When S substituting for Cu at the (101)[010] symmetric tilt grain boundary in θ-CuAl2 (one solute atom per 0.92 nm²) is calculated with DFT-PBEsol (remark: not checked against measurements; a lower structure of the clean boundary exists; the solute relaxes over 1 Å off that site), the segregation energy from its most stable form, off the lattice sites beside an empty Cu site, in bulk CuAl2 (negative if bound) (most stable site) is -0.61 eV.